First-principles data

Cu6ZnAl3 [P21/m, #11], (1 0 1) facet
functional: r2SCAN meta-GGA
work function: 4.70 eV

SrB4 [P4/mbm, #127], no spin
functional: r2SCAN+rVV10
volume per atom: 11.3 A^3/atom

Ag2HfTeO6 [R3, #146], Lu on the Hf site (LuHf)
functional: r2SCAN, against HSE06's band edges
acceptor transition level relative to the valence band maximum: 1.05 eV
deepest defect level measured from the nearest band edge: 1.05 eV

orthorhombic PrScO3
functional: HSE06 hybrid DFT
remark: 4f levels left out
calculated band gap Eg: 6.09 eV
lab value: band gap 4.74 eV

InAsTe3 [P21/c]
functional: r2SCAN+rVV10
volume per atom: 35.6 A^3/atom

β-InSe, Mg on the In site (MgIn)
functional: the study of a defect (r2SCAN+rVV10, against HSE06's band edges)
defect formation energy at mid-gap under the most favorable growth conditions: 1.15 eV

NaTi(CO3)(PO4) [P21, #4], (0 0 1) facet
functional: r2SCAN+rVV10
surface energy per unit area: 0.29 J/m^2

orthorhombic perovskite NaZnF3
functional: r2SCAN meta-GGA
electronic contribution to the dielectric constant from r2SCAN: 2.20

Ag8Cu8Hg8Ge7MoS32 [I-4, #82]
functional: HSE06 hybrid DFT
calculated band gap Eg: 0.66 eV

Sm2Ga3Ge [Pmm2]
functional: r2SCAN+rVV10
volume per atom: 21.1 A^3/atom

ScRuP [P-62m, #189], face: (0 0 1), rich: Ru
functional: r2SCAN meta-GGA
surface energy of the most stable (001) termination in the Ru-rich limit: 1.97 J/m^2

GaVO4 [I-4]
functional: r2SCAN meta-GGA
energy of the self-trapped hole level above the valence band maximum: 1.66 eV
hole self-trapping energy: 0.73 eV
depth of the small hole polaron state localised on oxygen: 1.66 eV

LiZn2AlSe4 [I-42m, #121]
functional: r2SCAN meta-GGA
volume per atom: 22.8 A^3/atom

Sc4GeTe3 [Cmmm], (201) surface
functional: r2SCAN+rVV10
surface energy per unit area: 0.65 J/m^2

Ni3Si [Pm-3m], (211) surface, no spin
functional: r2SCAN meta-GGA
work function: 4.79 eV

CoNi6Al [P4/mmm, #123], neutral Ni-site vacancy (VNi), Ni-rich
functional: r2SCAN meta-GGA
formation energy: 1.60 eV